Q: What does DFT-PBEsol give for ZnGa2STe3 (P1)?
A: The energy of formation is -0.4 eV per atom.

Q: What does SG4 give for Cs4BeBi2 (R-3m)?
A: The energy of formation is -0.2 eV per atom.

Task: estimate the DFT-PBEsol result for KAgH3 (I4/mmm).
Answer: energy of formation 0.0 eV per atom

Q: What does rVV10 give for ordered ZrS0.5Se1.5 (P-1)?
A: The energy of formation is -1.4 eV per atom.